Q: What does GLLB-SC give for orthorhombic Ga3PAs2 (010) in Imm2 (5.9 Å film)?
A: The calculated bandgap is 0.95 eV.

Task: estimate the rSCAN result for orthorhombic SiGe in Iba2 (remark: doubtful: it includes the strain energy of another functional's geometry).
Answer: enthalpy of formation 0.21 eV/atom

Q: What does DFT-LDA give for a sheet of Sn2SSe3 in Pm (2 layers) (remark: doubtful)?
A: The E_vac − E_CBM is 5.60 eV.

Task: estimate the DFT-LDA result for the (100) surface of WGeSi in Cmcm (4.6 Å film) (remark: doubtful).
Answer: density of states within about 0.2 eV of the Fermi energy 0.876 states/eV per atom

Task: estimate the PW91 result for orthorhombic In2YN3 (010) in Immm (4.8 Å film) (remark: doubtful: it includes the strain energy of another functional's geometry).
Answer: E_surf 0.69 J/m2

Task: estimate the PBE+D3(BJ) result for a sheet of NbS2 in P63/mmc (3 layers).
Answer: WF 6.10 eV

Task: estimate the HSE03 result for the (110) surface plane of tetragonal NbAs (niobium monoarsenide) in I41md (3.6 Å film).
Answer: WF 4.48 eV

Q: What does r2SCAN meta-GGA give for the (100) surface of ZrO2 in P42/nmc (7.2 Å film)?
A: The E_vac − E_VBM is 6.31 eV.

Q: What does DFT-LDA give for a 2D slab of Bi2Sb2S3Te3?
A: The E_vac − E_VBM is 5.58 eV.

Task: estimate the DFT-LDA result for Nb_Zr in cubic Co2Zr in Fd-3m (1 in 8).
Answer: energy of substitution 0.64 eV

Task: estimate the DFT (PBE) result for monoclinic Al8LaK (010) in C2/m (6.6 Å film).
Answer: WF 3.71 eV

Task: estimate the PBE+D3(BJ) result for rhombohedral Cu3InO2 (0001) in R-3m (6.5 Å film).
Answer: E_vac − E_CBM 3.80 eV

Q: What does WC give for Ge3Si5 in Amm2?
A: The calculated bandgap is 0.23 eV.

Task: estimate the DFT (PBEsol) result for IrNi2Cu2Al5 in Cm.
Answer: V/N 13.6 Å3/atom

Task: estimate the DFT (PBEsol) result for V substituting for Hf in a sheet of HfSe2 (1 in 12).
Answer: WF 5.36 eV

Task: estimate the HSEsol result for chalcopyrite copper aluminium disulphide (110) (7.6 Å film).
Answer: E_vac − E_CBM 3.56 eV